BC8 tin, (1 1 0) face, 8.4 Å film, hydrogen-capped; PBEsol; ionization potential 4.5 eV
orthorhombic ordered AlP0.6As0.4 (Imm2), (1 0 0) face, 5.9 Å film; vdW-DF-cx; ionization potential 5.5 eV
rhombohedral ZnGePAs (R3m), (11-20) face, 3.9 Å film; PBEsol; ionization potential 5.5 eV
rock-salt lead sulfide, (0 0 1) face, 18.0 Å film; HSE06; ionization potential 4.9 eV [experiment: PbS (Fm-3m): ionisation energy = 5 eV (photoemission threshold)]